We ran r²SCAN+rVV10 on the band of the wag of CH2 bonded to two C (one mode per cell) at the reacting site after the step O-H* + Si(nPr)(OMe)3 → O-Si(nPr)(OMe)2* + MeOH on alpha-cristobalite SiO2 (101) surface carrying 4.9 × 10¹⁴ single silanols/cm² (1.6 nm² cell) (remark: not checked against measurements; the product may have lower forms) and found that its IR intensity per cell with the field normal to the surface is 0.8 km/mol.

When the band of the umbrella of GeH3 bonded to Si (one mode per cell) at the reacting site after the step GeH4(g) → GeH3* + H* (at the two atoms of one dimer (bare Si and bare Si)) on bare Si(001) slab with the (2×1) reconstruction (2.4 nm² cell) is calculated with r²SCAN+rVV10 (remark: not checked against measurements; this method's intensities are noisy on Si and Ge, and weak ones by twofold or more; the product may have lower forms), the IR intensity per cell with the field normal to the surface is 91 km/mol.